Calculated properties

- Sc4Zr2S9 (P-3c1): DFT-r2SCAN nearest neighbours (Sc–S) 2.55 Å, nearest neighbours (Zr–S) 2.59 Å
- BaAu11Sn (C2/m): DFT-r2SCAN nearest neighbours (Au–Sn) 2.72 Å, nearest neighbours (Au–Au) 2.77 Å, nearest neighbours (Ba–Au) 3.49 Å
- CsRb2ThBr8 (P2/m): r2SCAN+rVV10 nearest neighbours (Th–Br) 2.83 Å, nearest neighbours (Br–Br) 2.96 Å, nearest neighbours (Rb–Br) 3.31 Å, nearest neighbours (Cs–Br) 3.79 Å
- Sr4MgAu (P2_1/m): DFT-r2SCAN nearest neighbours (Sr–Au) 3.16 Å, nearest neighbours (Sr–Mg) 3.47 Å
- Na6UO6 (R-3): DFT-r2SCAN nearest neighbours (U–O) 2.11 Å, nearest neighbours (Na–O) 2.29 Å
- Ba3RuN3 (P6_3/m): DFT-r2SCAN nearest neighbours (Ru–N) 1.84 Å, nearest neighbours (Ba–N) 2.83 Å
- Cs3La2CeS6 (C2/m): r2SCAN+rVV10 nearest neighbours (Ce–S) 2.89 Å, nearest neighbours (La–S) 2.91 Å, nearest neighbours (Cs–S) 3.51 Å
- Ta4Nb3Au2 (C2/m): DFT-r2SCAN nearest neighbours (Ta–Nb) 2.78 Å, nearest neighbours (Nb–Au) 2.86 Å
- YCoNi (P-6m2): DFT-r2SCAN nearest neighbours (Co–Ni) 2.28 Å, nearest neighbours (Y–Co) 2.97 Å
- Na4Ga3Ge3O12I (P-43n): DFT-r2SCAN nearest neighbours (Ge–O) 1.75 Å, nearest neighbours (Ga–O) 1.83 Å, nearest neighbours (Na–O) 2.28 Å, nearest neighbours (Na–I) 3.03 Å
- LaMgAl (P-62m): DFT-r2SCAN nearest neighbours (Mg–Al) 2.98 Å, nearest neighbours (La–Al) 3.29 Å
- BaHgF4 (C2/c): DFT-r2SCAN nearest neighbours (Hg–F) 2.11 Å, nearest neighbours (Ba–F) 2.64 Å